DFT results

compound; case; method; remark; result
AlH(CH3)2Cl* + RuCl(CO)3* → Al(CH3)2Cl* + RuHCl(CO)3* on RuAl(110) (Al/Ru termination); -; harmonic transition-state theory on r2SCAN+rVV10//rev-vdW-DF2; "the same calculation in rev-vdW-DF2 missed its lab check on barriers; the path's real top is probably higher; only an estimate, as no saddle converged; the slab's lower magnetic state isn't used"; "log10 of the forward rate constant in s⁻¹ (200 °C, per site at unit coverages) -10.2; log10 of the forward rate constant in s⁻¹ (300 °C, per site at unit coverages) -6.0; log10 of the forward rate constant in s⁻¹ (400 °C, per site at unit coverages) -3.0; log10 of the backward rate constant in s⁻¹ (300 °C, per site at unit coverages) -4.8"
bond scission of adsorbed PFO that gives PO* and F* on rhodium (100); -; harmonic transition-state theory on optB88-vdW//rev-vdW-DF2; the same calculation in rev-vdW-DF2 missed its lab check on barriers; "log10 of the forward rate constant in s⁻¹ (200 °C) 3.2; log10 of the forward rate constant in s⁻¹ (300 °C) 5.0; log10 of the forward rate constant in s⁻¹ (400 °C) 6.3; log10 of the backward rate constant in s⁻¹ (300 °C, per site at unit coverages) 4.6"
CH3CH2I* → CH2CH2I* + H* on acac-precovered Ir(111) (3.1 acac/nm²); 1.61 nm² cell, acac: acetylacetonate; harmonic transition-state theory on rev-vdW-DF2; "this method missed its lab check on clean surfaces' barriers; the layer has a lower arrangement that the search missed; the barrier may be too high, as the path starts above the reactants' lowest state; the layer rearranges into a higher form than its reference, and a lower one may exist; the search may have missed a lower arrangement of the layer"; "log10 of the forward rate constant in s⁻¹ (200 °C) -0.8; log10 of the forward rate constant in s⁻¹ (300 °C) 1.5; log10 of the forward rate constant in s⁻¹ (400 °C) 3.1; log10 of the reaction probability per collision from the gas (300 °C, if the layer doesn't block it) -11.9"
reaction Ru(EtCp)(dmpd)* → Ru(dmpd)* + (EtCp)* on Ru(10-15) precovered with 11.8 H per nm²; 1.69 nm² cell, dmpd: 2,4-dimethylpentadienyl; harmonic transition-state theory on optB88-vdW//rev-vdW-DF2; "the same calculation in rev-vdW-DF2 missed its lab check on clean surfaces' barriers; the barrier may be far too high, as the path may not begin at the reactant's lowest pose; DFT didn't follow the whole path; may be too fast, as any rise to the separated fragments isn't counted"; "log10 of the forward rate constant in s⁻¹ (200 °C) -3.7; log10 of the forward rate constant in s⁻¹ (300 °C) -0.8; log10 of the forward rate constant in s⁻¹ (400 °C) 1.3; log10 of the reaction probability per collision from the gas (300 °C, if the layer doesn't block it) 0.0"
elementary step HfBr2* → HfBr* + Br* on the Si-terminated (210) surface of HfSi (cell with b < c < a); -; harmonic transition-state theory on rev-vdW-DF2; this method missed its lab check on barriers; "log10 of the forward rate constant in s⁻¹ (200 °C) 1.2; log10 of the forward rate constant in s⁻¹ (300 °C) 3.2; log10 of the forward rate constant in s⁻¹ (400 °C) 4.6; log10 of the backward rate constant in s⁻¹ (300 °C, per site at unit coverages) 11.9"
the reaction Si3H8* → SiH3SiHSiH3* + H* on Ni/Si-terminated NiSi(111) precovered with 6.9 Cl per nm²; 1.16 nm² cell; harmonic transition-state theory on r2SCAN+rVV10//rev-vdW-DF2; "the same calculation in rev-vdW-DF2 missed its lab check on clean surfaces' barriers; an adsorbed state may be short-lived; no saddle was found on the path"; "log10 of the forward rate constant in s⁻¹ (200 °C) 2.8; log10 of the forward rate constant in s⁻¹ (300 °C) 4.5; log10 of the forward rate constant in s⁻¹ (400 °C) 5.6"
bond scission of adsorbed CHCHCHCHCHO that gives CHCHCHCHCO* and H* on platinum (111); -; harmonic transition-state theory on RPBE//rev-vdW-DF2; -; "log10 of the forward rate constant in s⁻¹ (200 °C) 7.5; log10 of the forward rate constant in s⁻¹ (300 °C) 8.4; log10 of the forward rate constant in s⁻¹ (400 °C) 9.0; log10 of the backward rate constant in s⁻¹ (300 °C, per site at unit coverages) 4.3"
Ta(CH3O)2(NH2)* → Ta(CH3OH)(CH3O)(NH)* on the N-terminated ε-TaN(10-11) surface; -; harmonic transition-state theory on optB88-vdW//rev-vdW-DF2; the same calculation in rev-vdW-DF2 missed its lab check on barriers; "log10 of the forward rate constant in s⁻¹ (200 °C) -1.0; log10 of the forward rate constant in s⁻¹ (300 °C) 1.4; log10 of the forward rate constant in s⁻¹ (400 °C) 3.0; log10 of the backward rate constant in s⁻¹ (300 °C) 7.9"
the reaction Al(CH2CHCH2)I2* → Al(CH2CHCH2)I* + I* on Al-terminated NiAl(100); -; harmonic transition-state theory on optB88-vdW//rev-vdW-DF2; the same calculation in rev-vdW-DF2 missed its lab check on barriers; "log10 of the forward rate constant in s⁻¹ (200 °C) 11.4; log10 of the forward rate constant in s⁻¹ (300 °C) 11.6; log10 of the forward rate constant in s⁻¹ (400 °C) 11.7; log10 of the backward rate constant in s⁻¹ (300 °C, per site at unit coverages) 10.3; log10 of the reaction probability per collision from the gas (300 °C) 0.0"
surface reaction SiHBr2(a) → SiHBr(a) + Br(a) on the Si termination of hexagonal MoSi2(10-11); -; harmonic transition-state theory on r2SCAN+rVV10//rev-vdW-DF2; "the same calculation in rev-vdW-DF2 missed its lab check on barriers; the surface itself rearranges; a bond is so stretched that an adsorbate may be little more than its pieces; the path may not begin at the reactant's pose"; "log10 of the forward rate constant in s⁻¹ (200 °C) 9.8; log10 of the forward rate constant in s⁻¹ (300 °C) 10.2; log10 of the forward rate constant in s⁻¹ (400 °C) 10.6"
the reaction N2H4* → NH2NH* + H* on Mo(321) precovered with 3.6 N(CH3)2 per nm²; 1.11 nm² cell; harmonic transition-state theory on RPBE//rev-vdW-DF2; -; "log10 of the forward rate constant in s⁻¹ (200 °C) 8.3; log10 of the forward rate constant in s⁻¹ (300 °C) 9.2; log10 of the forward rate constant in s⁻¹ (400 °C) 9.7; log10 of the backward rate constant in s⁻¹ (300 °C, per site at unit coverages) -3.4"
reaction Co(tmeda)Cl2* → Co(tmeda)Cl* + Cl* on Co/Si-terminated CoSi(100) precovered with 3.8 I per nm²; 1.56 nm² cell, tmeda: tetramethylethylenediamine; harmonic transition-state theory on r2SCAN+rVV10//rev-vdW-DF2; "the same calculation in rev-vdW-DF2 missed its lab check on clean surfaces' barriers; the energy of spin polarization is rev-vdW-DF2's; the search may have missed a lower arrangement of the layer; the slab's lower magnetic state isn't used; may be too fast, as any rise to the separated fragments isn't counted; may be off by tenths of an eV, from the treatment of spin"; "log10 of the forward rate constant in s⁻¹ (200 °C) 6.6; log10 of the forward rate constant in s⁻¹ (300 °C) 7.5; log10 of the forward rate constant in s⁻¹ (400 °C) 8.2"
reaction Co(iPr-amd)2* + O* → Co(CH3CH(CH2)NC(CH3)NCH(CH3)CH3)(iPr-amd)* + OH* on Co(0001); iPr-amd: N,N'-diisopropylacetamidinate; harmonic transition-state theory on r2SCAN+rVV10//rev-vdW-DF2; "the same calculation in rev-vdW-DF2 missed its lab check on barriers; its magnetic state may differ from rev-vdW-DF2's"; "log10 of the forward rate constant in s⁻¹ (200 °C, per site at unit coverages) 4.4; log10 of the forward rate constant in s⁻¹ (300 °C, per site at unit coverages) 5.9; log10 of the forward rate constant in s⁻¹ (400 °C, per site at unit coverages) 6.9; log10 of the backward rate constant in s⁻¹ (300 °C, per site at unit coverages) 2.7"
SiH2I2* scission to SiH2I* + I* on Si-terminated IrSi (011) (axis convention b < a < c) precovered by 19.1 Ir nm⁻²; A = 1.57 nm²; harmonic transition-state theory on r2SCAN+rVV10//rev-vdW-DF2; "the same calculation in rev-vdW-DF2 missed its lab check on clean surfaces' barriers; it may split as it lands; the surface itself rearranges; the saddle is mainly another motion than the bond's breaking"; "log10 of the forward rate constant in s⁻¹ (200 °C) 8.2; log10 of the forward rate constant in s⁻¹ (300 °C) 9.0; log10 of the forward rate constant in s⁻¹ (400 °C) 9.5"
ZrI2* → ZrI* + I* step on Al-terminated D0₂₃-ZrAl3(110); -; harmonic transition-state theory on optB88-vdW//rev-vdW-DF2; the same calculation in rev-vdW-DF2 missed its lab check on barriers; "log10 of the forward rate constant in s⁻¹ (200 °C) 5.9; log10 of the forward rate constant in s⁻¹ (300 °C) 7.0; log10 of the forward rate constant in s⁻¹ (400 °C) 7.7; log10 of the backward rate constant in s⁻¹ (300 °C, per site at unit coverages) 8.0"
reaction Co(iPr-dad)2* → Co(iPr-dad)* + iPr-dad* on Si-terminated CoSi2(111) precovered with 6.1 H per nm²; 1.49 nm² cell, iPr-dad: 1,4-diisopropyl-1,4-diazabutadiene; harmonic transition-state theory on rev-vdW-DF2; "this method missed its lab check on clean surfaces' barriers; a structure isn't fully relaxed; may be too fast, as any rise to the separated fragments isn't counted"; "log10 of the forward rate constant in s⁻¹ (200 °C) -0.2; log10 of the forward rate constant in s⁻¹ (300 °C) 2.0; log10 of the forward rate constant in s⁻¹ (400 °C) 3.5"
elementary step Cu(acac)2* → Cu(acac)* + acac* on Al-terminated θ-CuAl2(001) with 1.6 CH3CH(CH2)CH3 nm⁻² preadsorbed; 1.83 nm² cell, acac: acetylacetonate; harmonic transition-state theory on optB88-vdW//rev-vdW-DF2; "the same calculation in rev-vdW-DF2 missed its lab check on clean surfaces' barriers; the surface itself rearranges; a bond is so stretched that an adsorbate may be little more than its pieces; the layer rearranges into a lower form than its reference; an adsorbed state may be short-lived; it may split as it lands; counts from the reactant's rearranged layer; may be too fast, as any rise to the separated fragments isn't counted"; "log10 of the forward rate constant in s⁻¹ (200 °C) 12.0; log10 of the forward rate constant in s⁻¹ (300 °C) 12.1; log10 of the forward rate constant in s⁻¹ (400 °C) 12.2"
splitting of surface-bound NH3 into surface-bound NH2 and one hydrogen adatom on the silicon/titanium-terminated (131) face of C54 TiSi2 (a-axis shortest, c-axis longest); -; harmonic transition-state theory on r2SCAN+rVV10//rev-vdW-DF2; the same calculation in rev-vdW-DF2 missed its lab check on barriers; "log10 of the forward rate constant in s⁻¹ (200 °C) 2.2; log10 of the forward rate constant in s⁻¹ (300 °C) 3.9; log10 of the forward rate constant in s⁻¹ (400 °C) 5.2; log10 of the backward rate constant in s⁻¹ (300 °C, per site at unit coverages) 5.7; log10 of the reaction probability per collision from the gas (300 °C) 0.0"
the reaction NiCl2* + Zn* → NiCl* + ZnCl* on Ni(111); -; harmonic transition-state theory on r2SCAN+rVV10//rev-vdW-DF2; "the same calculation in rev-vdW-DF2 missed its lab check on barriers; close to its periodic image, so may depend on the cell's size"; "log10 of the forward rate constant in s⁻¹ (200 °C, per site at unit coverages) 8.1; log10 of the forward rate constant in s⁻¹ (300 °C, per site at unit coverages) 8.9; log10 of the forward rate constant in s⁻¹ (400 °C, per site at unit coverages) 9.5; log10 of the backward rate constant in s⁻¹ (300 °C, per site at unit coverages) 11.2"
reaction Al(CH3CH(CH2)CH3)* + H* → Al* + CH3CH(CH3)CH3* on Al/Cu-terminated η2-CuAl(001) (axes b < c < a); -; harmonic transition-state theory on optB88-vdW//rev-vdW-DF2; "the same calculation in rev-vdW-DF2 missed its lab check on barriers; a lower minimum lies just before the saddle"; "log10 of the forward rate constant in s⁻¹ (200 °C, per site at unit coverages) -2.0; log10 of the forward rate constant in s⁻¹ (300 °C, per site at unit coverages) 0.6; log10 of the forward rate constant in s⁻¹ (400 °C, per site at unit coverages) 2.4"
reaction Ti(CH3)2(Cp)* → Ti(CH3)2* + (Cp)* on Si-terminated TiSi(210) (axes b < c < a); -; harmonic transition-state theory on r2SCAN+rVV10//rev-vdW-DF2; "the same calculation in rev-vdW-DF2 missed its lab check on barriers; DFT didn't follow the whole path"; "log10 of the forward rate constant in s⁻¹ (200 °C) 0.3; log10 of the forward rate constant in s⁻¹ (300 °C) 2.8; log10 of the forward rate constant in s⁻¹ (400 °C) 4.5; log10 of the backward rate constant in s⁻¹ (300 °C, per site at unit coverages) 6.8"
splitting of surface-bound SiH2Cl2 into adsorbed SiHCl2 and one hydrogen adatom on the silicon-terminated (111) face of NiSi2 precovered with 8.7 chlorine atoms per square nanometer; A = 1.15 nm²; harmonic transition-state theory on rev-vdW-DF2; "this method missed its lab check on clean surfaces' barriers; the surface itself rearranges"; "log10 of the forward rate constant in s⁻¹ (200 °C) -8.1; log10 of the forward rate constant in s⁻¹ (300 °C) -4.6; log10 of the forward rate constant in s⁻¹ (400 °C) -2.1; log10 of the reaction probability per collision from the gas (300 °C, if the layer doesn't block it) -18.4"
loss of the cyclic CCHCHCHCHCH ligand from adsorbed W(cyclo-CCHCHCHCHCH) to the W(110) surface, leaving W*; -; harmonic transition-state theory on optB88-vdW//rev-vdW-DF2; "the same calculation in rev-vdW-DF2 missed its lab check on barriers; an adsorbate's ring lies on the surface, and has nearly left its metal"; "log10 of the forward rate constant in s⁻¹ (200 °C) 5.2; log10 of the forward rate constant in s⁻¹ (300 °C) 6.6; log10 of the forward rate constant in s⁻¹ (400 °C) 7.6"
SiF3I(ads) → SiF2I(ads) + F(ads) on Si-terminated Mo5Si3(110); -; harmonic transition-state theory on r2SCAN+rVV10//rev-vdW-DF2; "the same calculation in rev-vdW-DF2 missed its lab check on barriers; the saddle is mainly another motion than the bond's breaking"; "log10 of the forward rate constant in s⁻¹ (200 °C) 1.3; log10 of the forward rate constant in s⁻¹ (300 °C) 3.1; log10 of the forward rate constant in s⁻¹ (400 °C) 4.5; log10 of the backward rate constant in s⁻¹ (300 °C, per site at unit coverages) -1.3; log10 of the reaction probability per collision from the gas (300 °C) -9.7"